Calculated properties

adsorbed layer of NH on Si-terminated Mo$_{3}$Si(110), slab cell with a surface area of 1.35 nm² | rev-vdW-DF2 | φ (coverage 0.7 nm⁻²) 4.49 eV | adsorbate Bader charge, averaged over the adlayer, at 0.7 adsorbates/nm² -1.21 e | φ (coverage 3.0 nm⁻²) 3.95 eV | adsorbate Bader charge, averaged over the adlayer, at 3.0 adsorbates/nm² -1.22 e | φ (coverage 5.9 nm⁻²) 3.01 eV | adsorbate Bader charge, averaged over the adlayer, at 5.9 adsorbates/nm² -1.22 e
MoP (P-6m2), unsupported (0001) film with a thickness of 0.48 nm, made, 3-layer slab, Mo-terminated on both sides | PBEsol on rescaled r2SCAN geometries (remark: this method missed its lab check on elements' work functions) | work function Φ 4.46 eV
overlayer of CH$_{3}$CH(CH$_{3}$)O on Si-terminated C49-TiSi$_{2}$(021) (a < c < b setting), slab cell with a surface area of 1.36 nm² | rev-vdW-DF2 | φ (coverage 5.2 nm⁻²) 3.61 eV | adsorbate Bader charge, averaged over the adlayer, at 5.2 adsorbates/nm² -0.83 e | φ (coverage 5.9 nm⁻²) 3.40 eV | adsorbate Bader charge, averaged over the adlayer, at 5.9 adsorbates/nm² -0.82 e
Br/Mo(110) adlayer system with atomic Br, slab cell with a surface area of 1.12 nm² | rev-vdW-DF2 | φ (coverage 5.3 nm⁻²) 4.43 eV | adsorbate Bader charge, averaged over the adlayer, at 5.3 adsorbates/nm² -0.50 e | φ (coverage 6.2 nm⁻²) 4.38 eV | adsorbate Bader charge, averaged over the adlayer, at 6.2 adsorbates/nm² -0.49 e | φ (coverage 7.1 nm⁻²) 4.40 eV | adsorbate Bader charge, averaged over the adlayer, at 7.1 adsorbates/nm² -0.48 e
initially clean Cu(110) after adsorption of 11.2 F atoms per nm², 0.72 nm² slab cell | r2SCAN+rVV10 (remark: a rebuilt layer, which a real surface needn't reach; this method missed its lab check on level shifts) | WF 5.92 eV | ΔΦ relative to the unmodified surface 1.37 eV
NiAl (Pm-3m), unsupported (100) film with a thickness of 1.29 nm, made, 9 atomic planes, Al termination on each side, ordered H adsorption on the top surface at 6.1 atoms nm⁻² | DFT (r2SCAN) (remark: this method missed its lab check on elements' work functions) | electron work function W, mean of the top and bottom sides 4.42 eV
H/Co(0001) adlayer system with atomic H, slab cell with a surface area of 0.85 nm² | rev-vdW-DF2 | φ (coverage 1.2 nm⁻²) 5.20 eV | adsorbate Bader charge, averaged over the adlayer, at 1.2 adsorbates/nm² -0.30 e | φ (coverage 4.7 nm⁻²) 5.20 eV | adsorbate Bader charge, averaged over the adlayer, at 4.7 adsorbates/nm² -0.30 e | φ (coverage 7.1 nm⁻²) 5.21 eV | adsorbate Bader charge, averaged over the adlayer, at 7.1 adsorbates/nm² -0.29 e
bare Ru(0001) slab, inhibitor layer of (dimethylamino)dimethyl(3,3,3-trifluoropropyl)silane (bound by SiMe2(C2H4CF3)(NMe2) → SiC7H15NF3* + ½ H2), in-plane cell area 1.57 nm², areal density of 0.6 molecules/nm² | r2SCAN+rVV10 | electron work function 4.32 eV